Task: estimate the transition-state theory on r²SCAN+rVV10 (no better than guessing on published processes) result for the initial uptake of MoCl5 after the inhibitor benzaldehyde (100 Pa; a full layer wherever it stays) on bare Mo(110) versus amorphous Si₃N₄ with 4.3 NH₂ and 4.3 NH per nm² (at 10 Pa precursor) (remark: this method missed its lab check on sticking probabilities; first steps on ideal surfaces, not a film's selectivity; one patch of a glass that a learned potential made; the slab has a lower form; this approach missed its lab check on selectivity; uptake on Mo(110) may be too high; uptake on Si3N4 may be too high).
Answer: log10 of the uptake selectivity for Mo(110) over Si₃N₄ (ratio of rates) at 250 °C 0.0, log10 of the uptake selectivity for Mo(110) over Si₃N₄ (ratio of rates) at 400 °C 0.1 and log10 of the uptake selectivity for Mo(110) over Si₃N₄ (ratio of rates) at 550 °C 0.5